Computed values

According to r2SCAN+rVV10, trigonal RbLi2YSb2 (P-3m1, trigonal) has a cell volume per atom of 28 A^3/atom.
According to r2SCAN+rVV10, monoclinic nitrogen tetroxide (C2/m, monoclinic) (no spin) has a crystal density of 1.81 g cm⁻³ and an atomisation energy per atom of 3.68 eV atom⁻¹. Experimentally, N2O4 (solid, Im-3) has a density of 1.979 g/cm³ (78 K).
According to r²SCAN, orthorhombic barium disilicate (Pnma, orthorhombic) has a high-frequency dielectric constant ε∞ (r2SCAN) of 2.63.
At the r2SCAN+U level, Mn2V4O13 (C2/m) shows a cell volume per atom of 12 A^3/atom.